DFT results

SiHMe3 adsorbed on amorphous HfO2 with 6.7 F per nm², coverage 0.84 per nm², intact; r2SCAN+rVV10 (remark: one small patch, and a learned potential made the glass; the surface is metastable, as it has a lower form); net charge of the adsorbed species by Bader partitioning: 0.06 e; VL shift upon adsorption: -0.63 eV